Formula & Symmetry & Case & Functional & Remark & Result \\
\hline
VZn$_2$ & I4/mmm & - & r²SCAN+SOC & - & magnetocrystalline anisotropy K 0.013 MJ/m³; MCA energy 0.0034 meV per magnetic atom \\
Cu$_2$Au$_2$Sb & P4/mbm & - & r2SCAN & - & Au quadrupolar coupling magnitude 136 MHz; highest Au NQR frequency 73.7 MHz \\
Cu2CdSiSe2S2 & Fmm2 & - & HSE06+SOC & - & intrinsic σ/τ at 900 K 6.4e-05 ×10¹⁸ per Ω m s \\
BaLa3Ti4O12 & P1 & - & r²SCAN+U & - & principal component of the electric field gradient at the barium site -5.71 ×10²¹ V/m²; EFG asymmetry parameter η at the Ba site 0.18; Ba quadrupolar coupling magnitude 32.6 MHz; highest Ba NQR frequency 16.4 MHz \\
Zr$_2$PtSi$_2$ & C2/m & - & r2SCAN & - & principal component of the electric field gradient at the platinum site 13.2 ×10²¹ V/m²; EFG asymmetry parameter η at the Pt site 0.92 \\
Dy$_6$FeTe$_2$ & P$\bar{6}$2m & - & r²SCAN+rVV10 & - & distance to the convex hull 3 meV atom⁻¹ \\
ZrGeO4 & I41/a & Nb on Zr's site & HSE06 & - & charge-state transition level (0/-1) referenced to the VBM 4.99 eV; charge-state transition level (0/-1) under the CBM 0.78 eV \\
Cu2InAlSe2S2 & C2 & - & r2SCAN & - & r.m.s. amplitude of vibration of copper parallel to the a axis at 298 K 0.135 angstrom; √⟨u_b²⟩ of Cu at 298 K 0.129 angstrom; r.m.s. amplitude of thermal vibration of Cu along the c-axis at T = 298 K 0.130 angstrom; r.m.s. amplitude of vibration of indium parallel to the a axis at 298 K 0.104 angstrom; √⟨u_b²⟩ of In at 298 K 0.103 angstrom; r.m.s. amplitude of thermal vibration of In along the c-axis at T = 298 K 0.105 angstrom \\
CoIrCuGe & F$\bar{4}$3m & 193Ir Mössbauer effect & r2SCAN & - & quadrupole splitting ΔE$_Q$ of Ir 0.19 mm/s; principal component of the electric field gradient at the iridium site 1.24 ×10²¹ V/m²; EFG asymmetry parameter η at the Ir site 0.00 \\
Mg2NbN3 & C2/c & Ti on Nb's site, in the growth that favours it most & r²SCAN with HSE06 band edges & further charges may be stable & E$_{form}$ (E$_F$ at midgap) 0.62 eV \\
CuP$_2$O$_6$ & C2/c & T = 300 K & r2SCAN & - & median lifetime of phonons carrying heat along the best-conducting direction 2.1 ps \\
Ti$_6$Nb$_3$Au & P2$_1$/m & 197Au Mössbauer effect & r2SCAN & - & quadrupole splitting ΔE$_Q$ of Au -1.35 mm/s; principal component of the electric field gradient at the gold site -12.6 ×10²¹ V/m²; EFG asymmetry parameter η at the Au site 0.31 \\
CsMn(CN)$_3$ & Fm$\bar{3}$m & T = 300 K & r2SCAN & - & phonon frequency below which 90% of the heat is carried 318 cm-1 \\
KHgBe$_2$F$_8$ & C2/m & - & r²SCAN shifted to the HSE06 gap & - & absorption coefficient at 589 nm from direct transitions 5.1 per μm \\
MgHgSe2 & Cm & - & r²SCAN+rVV10 & - & phonon free energy F$_{ph}$(200 K) -9 meV atom⁻¹ \\
ScV$_2$Pd$_9$ & P4/mmm & - & r²SCAN+SOC & - & magnetocrystalline anisotropy K -0.087 MJ/m³; MCA energy -0.049 meV per magnetic atom \\
Bi$_3$InO$_7$ & C222$_1$ & - & r²SCAN+SOC & The undoped crystal's own electrons and holes change the coefficient by 10 μV/K or more up to 10¹⁹ per cm³ at 300 K, up to 10²⁰ at 600 K and up to 10²¹ at 900 K, and the second set's often at heavier doping and lower temperature too. Those values hang on the gap, and on giving electrons and holes the same relaxation time. r2SCAN usually makes a gap too narrow. HSE06 gives these bands a gap of 0.39 eV & intrinsic c-axis conductivity per unit relaxation time (σ$_c$/τ) at T = 300 K 0.087 ×10¹⁸ per Ω m s \\
Zr$_4$CoCu & P4/mcc & - & r²SCAN+SOC & - & orbital moment of Co for c-axis magnetisation 0.020 Bohr magnetons; Co orbital magnetic moment (spin quantization axis along a) 0.014 Bohr magnetons \\
La2Pt2Te & I4/mmm & - & r²SCAN+rVV10 & - & principal component of the electric field gradient at the platinum site 54.8 ×10²¹ V/m²; EFG asymmetry parameter η at the Pt site 0.00 \\
MoMnNi6 & P4/mmm & - & r²SCAN+SOC & - & orbital moment of Mn for c-axis magnetisation 0.016 Bohr magnetons; Mn orbital magnetic moment (spin quantization axis along a) 0.015 Bohr magnetons \\
RhPd$_4$Au & C2/m & 197Au Mössbauer effect & r2SCAN & - & quadrupole splitting ΔE$_Q$ of Au -0.13 mm/s; principal component of the electric field gradient at the gold site -1.25 ×10²¹ V/m²; EFG asymmetry parameter η at the Au site 0.07 \\
Co$_6$CuP$_4$ & P$\bar{6}$m2 & - & r²SCAN+SOC & - & magnetocrystalline anisotropy K -0.024 MJ/m³; MCA energy -0.0060 meV per magnetic atom \\
La$_3$IrAs & Cmcm & - & r²SCAN+rVV10 & - & C66 19.8 GPa \\
Ca$_3$PbH$_2$ & Cmcm & - & r²SCAN+SOC & The undoped crystal's own electrons and holes change the coefficient by 10 μV/K or more up to 10¹⁸ per cm³ at 300 K, up to 10¹⁹ at 600 K and up to 10¹⁹ at 900 K, and the second set's often at heavier doping and lower temperature too. Those values hang on the gap, and on giving electrons and holes the same relaxation time. r2SCAN usually makes a gap too narrow. HSE06 gives these bands a gap of 0.26 eV & intrinsic σ/τ at 300 K 0.073 ×10¹⁸ per Ω m s \\